Within HSE06 ΔSCF on r2SCAN geometries, Zn incorporated on the Ti sublattice in anatase titanium dioxide (charge -2, atom: Ti with 6 O at 1.86 to 2.03 Å, 3.0 Å from the defect) (remark: such values missed their lab check, which had only other elements) is found to have a Ti 2p BE shift vs. pristine crystal of -0.37 eV.
Within LAK ΔSCF on r2SCAN geometries, a Ti atom (bonded to 5 N at 1.96 to 2.13 Å and 1 O at 2.24 Å; bonded to the added O; 2.0 Å into the electrode from the electrode's outer plane) at O on N's site (4.3 Å into the electrode from the electrode's outer plane) in a stack of amorphous HfO2 between TiN(001) electrodes with 5.2 more O per nm² (remark: atoms' shifts narrowly missed their lab check; one small model of the interface; the stack has a lower, rebuilt form) is found to have a Ti 2p core-level shift relative to the same atom in the defect-free structure of 0.16 eV.